Formula & Symmetry & Case & Theory & Remark & Result \\
\hline
tetragonal RuPtNi$_2$Al$_2$ (110) & P4mm, No. 99 & 3.9 Å thick layer & LDA & doubtful: it includes the strain energy of another functional's geometry & surface energy γ 2.4 J m⁻² \\
rhombohedral MgLa$_2$HfO$_6$ (11-20) & R-3, No. 148 & 11.4 Å thick layer & HSE06 & - & avg. NN distance r$_{NN}$ 2.091 Å; film thickness (nucleus to nucleus) 10.53 Å; closest atom–atom distance 1.942 Å \\
rhombohedral Y$_8$CP$_3$Se$_3$ & R-3m, No. 166 & - & PBEsol & - & DOS near E$_F$ (about ±0.4 eV) 0.488 states/eV per atom \\
orthorhombic Lu$_2$ZrO$_5$ (001) & Cmcm, No. 63 & 16.1 Å thick layer & HSE06 & - & VBM depth below vacuum 5.5 eV \\
Sb4S3Te3 & P2/m & - & rVV10 & - & volume 30 Å³ per atom \\
monoclinic La$_6$AuGa & C2/m, No. 12 & - & r²SCAN & - & unit-cell parameter a 7.838 Å; b-axis lattice constant 7.842 Å; c 8.960 Å \\
Pd3CuZn & Cmcm & - & PBEsol & without LO-TO splitting & ω$_{max}$(Γ) 236 cm-1 \\
CaGe2P2 & C2/m & - & rev-vdW-DF2 & - & DOS near E$_F$ (about ±0.4 eV) 0.106 states/eV per atom \\
MnWN2 & P63/mmc & neutral N vacancy, 32-atom cell & r²SCAN & - & DOS near E$_F$ (about ±0.4 eV) 0.289 states/eV per atom; spin polarisation in the vicinity of the Fermi level 2.52 %; maximum local spin moment 4.216 μ_B \\
Mg4Zn4S5Te3 & P3m1 & Bi substituting for Te (site 3 of 3), 1 in 9 & r²SCAN & - & unit-cell parameter a 4.084 Å; c 27.27 Å; mean dopant-site bond length (CN = 4) 2.717 Å; change in average atomic volume 0.018 % \\
tetragonal Ta$_5$WRu$_4$ (110) & P4/mmm, No. 123 & 4.5 Å thick layer & r²SCAN & - & vacuum work function 4.5 eV \\
tetragonal Ir$_3$CuZn$_4$ & I4/mmm, No. 139 & - & SG4 & doubtful: it includes the strain energy of another functional's geometry & ΔE$_f$ -0.1 eV/atom \\
monoclinic SrSO$_3$ & P2$_1$/m, No. 11 & - & r²SCAN & - & volume 14 Å³ per atom \\
orthorhombic ordered Mg$_{0.5}$Cd$_{0.5}$S (010) & Pmc2$_1$, No. 26 & 14.1 Å thick layer & HISS+SOC & - & E$_{vac}$ − E$_{CBM}$ 3.6 eV \\
tetragonal ZrAu & P4/nmm, No. 129 & - & HSE06 & - & calculated E$_{gap}$ 0.0 eV \\
orthorhombic ScGe$_2$ (100) & Cmcm, No. 63 & 7.7 Å thick layer & HSE06 & doubtful: it includes the strain energy of another functional's geometry & surface energy γ 1.4 J m⁻² \\
monoclinic Fe$_2$Co$_2$Al$_7$ (010) & C2/m, No. 12 & 11.1 Å thick layer & MS1 & doubtful: it includes the strain energy of another functional's geometry & surface energy γ 2.1 J m⁻² \\
L10 NiPt & P4/mmm, No. 123 & - & PBEsol & - & volume 13 Å³ per atom \\
monoclinic SnPt$_3$S$_4$Se$_4$ & Cm, No. 8 & - & HSE06+D3(BJ) & - & calculated largest spacing between adjacent energy levels near the Fermi level 0.750 eV; calculated HOMO-LUMO gap 0.750 eV \\
Y2PdGa & P4/mmm & (110) surface, 7.4 Å film & HISS & doubtful: it includes the strain energy of another functional's geometry & surface energy γ 1.2 J m⁻² \\
monoclinic HfTe$_3$ & P2$_1$/m, No. 11 & Sn dopant on a Hf site (SnHf), 12.5% Sn doping & rMS-RPBEl & doubtful & DOS near E$_F$ (about ±0.4 eV) 0.392 states/eV per atom \\
MnPt3Sb8 & R-3 & - & HSE06 & not the ground state & DOS near E$_F$ (about ±0.4 eV) 0.142 states/eV per atom; spin polarisation in the vicinity of the Fermi level 14.07 %; maximum local spin moment 3.695 μ_B \\
Hf$_3$TiS$_4$Se$_4$ & - & two-dimensional (2D) nanosheet & PBEsol & - & E$_{vac}$ − E$_{CBM}$ 5.4 eV \\
tetragonal BaPdP (100) & I4$_1$md, No. 109 & 4.4 Å thick layer & WC & doubtful & DOS near E$_F$ (about ±0.2 eV) 0.500 states/eV per atom \\
trigonal TlCdCrCl$_6$ & P312, No. 149 & neutral Cl vacancy (VCl), supercell of 27 atoms & PBE0-1/3 & - & calculated HOMO-LUMO gap 4.017 eV; total spin moment m$_s$ of the cell 10 μ_B; maximum local spin moment 3.600 μ_B \\
rhombohedral La$_3$P$_2$ & R-3m, No. 166 & - & r²SCAN & - & volume 33 Å³ per atom \\
orthorhombic Fe$_3$Co$_4$NiB$_4$ & Amm2, No. 38 & Al dopant on a Co site (AlCo) (next to 4 B, 2 Co and 9 Fe), 1 out of 12 & HSE06 & doubtful: the cell isn't fully relaxed & DOS near E$_F$ (about ±0.4 eV) 0.244 states/eV per atom; spin polarisation in the vicinity of the Fermi level -4.28 %; total spin moment m$_s$ of the cell 42.61 μ_B; maximum local spin moment 3.004 μ_B \\
Li2ScMnS4 & P2/m & - & PBEsol & - & DOS near E$_F$ (about ±0.4 eV) 0.262 states/eV per atom; spin polarisation in the vicinity of the Fermi level 61.58 %; maximum local spin moment 3.613 μ_B \\
tetragonal Cr$_4$Ru (100) & I4/m, No. 87 & 9.6 Å thick layer & HSE06 & - & calculated E$_{gap}$ 0.0 eV \\
orthorhombic K$_2$ZnO$_2$ & Ibam, No. 72 & neutral Kr interstitial defect (Kr$_\text{i}$), 30-atom host supercell, chemical potentials taken from the elemental phases & r²SCAN+D4 & - & formation enthalpy 3.0 eV \\
C15 NbCr$_2$ & - & Mg dopant on a Nb site (MgNb), 1 out of 8 & HSE06 & - & DOS near E$_F$ (about ±0.4 eV) 0.510 states/eV per atom \\
orthorhombic PtAgCuAl$_3$ & Pmm2, No. 25 & neutral Pt-on-Ag antisite defect (PtAg), supercell of 24 atoms & r²SCAN-L & - & DOS near E$_F$ (about ±0.4 eV) 0.397 states/eV per atom \\